| Crystal | Space group | Case | Method | Tensile surface stress averaged over directions [N/m] |
|---|---|---|---|---|
| PtS | P42/m | (101) surface, ending in Pt over 2 S | r2SCAN | -0.1 |
| ZrNi2Al5 | I4/mmm | (114) surface, terminated by 2 Al, with Ni beneath | r2SCAN | 2.2 |
| C8H18Cu3N12O6S2 | P-1 | (1-10) surface, ending in H (out of HN) over half a plane of H, N (out of HN) and H | r2SCAN+rVV10 | 0.2 |
| Nb10Si6C | P-31m | (10-11) surface, Nb-terminated, with NbSi beneath | r2SCAN | 1.5 |
| Sm3Os | Pnma | (010) surface, ending in Sm over SmOs | r2SCAN | 1.2 |
| TiGa2 | I41/amd | (116) surface, TiGa2-terminated, with TiGa2 beneath | r2SCAN | 2.9 |
| Ba2SrSnSe4 | P2/m | (001) surface, terminated by half a layer of BaSn, with 2 Se beneath | r2SCAN+rVV10 | 0.1 |
| SmCoGa5 | P4/mmm | (100) surface, terminated by half a layer of Ga, with SmCoGa2 beneath | r2SCAN | 1.1 |
| Ag2SnSe3 | Imm2 | (010) surface, AgSe-terminated, with SnSe beneath | r2SCAN+rVV10 | -0.2 |
| Mg13Co | C2/m | (001) surface, terminated by half a layer of Mg, with Mg and 2 Mg beneath | r2SCAN | 0.7 |
| BaSr2SnO | P4/mmm | (110) surface, terminated by half a layer of Sr, with BaSnO beneath | r2SCAN+rVV10 | 0.4 |
| CsV(SO4)2 | P-3 | (0001) surface, terminated by half a layer of Cs, with O beneath | r2SCAN+U | 0.0 |
| bismuth nickel oxide | P21/m | (121) surface, terminated by 3 O, with O beneath | r2SCAN+U | 1.0 |
| Hg2CdSeS2 | Cmc21 | (110) surface, HgCdSeS-terminated, with Hg2S2 beneath | r2SCAN+rVV10 | 0.3 |
| B2 zirconium cobalt | Pm-3m | (100) surface, terminated by half a layer of Zr, with Co beneath | r2SCAN | 0.9 |
| VAu4 | I4/m | (101) surface, ending in Au over Au and V | r2SCAN | 1.9 |
| NpAl2 | Fd-3m | (100) surface, ending in half a plane of Al over Np | r2SCAN | 1.5 |
| zinc titanium nitride | P3m1 | (11-20) surface, ZnTiN2-terminated, with ZnTiN2 beneath | r2SCAN | 0.8 |
| MnPd7 | Cmmm | (110) surface, terminated by half a layer of Pd, with Pd, Pd, Pd and Mn beneath | r2SCAN | 1.5 |
| ScCu4Sn | F-43m | (100) surface, terminated by half a layer of Sc, with 2 Cu beneath | r2SCAN | 1.9 |
| U(P2S6)2 | I41/a | (110) surface, terminated by half a layer of S, with half a layer of S, S, P, P, S, S, S, U, S, S, S, P, P, S and 2 S beneath | r2SCAN+rVV10 | 0.2 |
| α-B | R-3m | (0001) surface, ending in B over B and B | r2SCAN | 1.6 |
| C15 ScAl2 | Fd-3m | (110) surface, ending in half a plane of Al over ScAl | r2SCAN | 0.9 |
| clathrate-I Ba4Cu3Ge20 | - | (110) surface, terminated by half a layer of BaCu, with Ge beneath | r2SCAN | -0.2 |